barium bismuth tantalum oxide Ba2BiTaO6 (space group Pmm2, No. 25), same cell size and shape as Pb2BiTaO6; r2SCAN (remark: doubtful); hole mass (harmonic mean over directions) 1.117 m_e
indium gallium aluminum nitride InGa2Al3N6 (space group P3m1, No. 156), uniaxial strain ∥ [0001]: -2%; PBEsol; hole mass (harmonic mean over directions) 0.792 m_e; energy relative to the unstrained cell 4.578 meV/atom; uniaxial stress, positive in tension -6.123 GPa
Hf2ZrGe3N8 (space group P1), on the lattice of Hf2ZrSi3N8; PBE (remark: doubtful); hole mass (harmonic mean over directions) 1.949 m_e
trigonal Rb2GeF6; SCAN (remark: doubtful); hole mass (harmonic mean over directions) 9.023 m_e
SnGeSe2 (space group Pmc21, No. 26), (001)-plane biaxial strain: +1%; PBE; hole mass (harmonic mean over directions) 0.398 m_e
Zn2SrBaO2S2 (space group Amm2, No. 38); PBEsol; hole mass (harmonic mean over directions) 0.642 m_e
cadmium iodide CdI2 (space group P42/nmc, No. 137), same cell size and shape as HgI2; r²SCAN+D3(BJ); hole mass (harmonic mean over directions) 0.744 m_e; shear modulus (Hill average) 6.00 GPa; Young's modulus (Hill average) 15.76 GPa; elastic constant C11 31.80 GPa; elastic constant C12 4.34 GPa; vs observed: unstrained CdI2 (CdI2 type, P-3m1): shear modulus = 8.51 GPa (298 K, Hill average of single-crystal elastic constants, Brillouin scattering)
barium scandium niobium oxide Ba2ScNbO6 (space group P4/mmm, No. 123), uniaxial strain ∥ [110]: +3%; revTPSS (remark: doubtful); hole mass (harmonic mean over directions) 1.597 m_e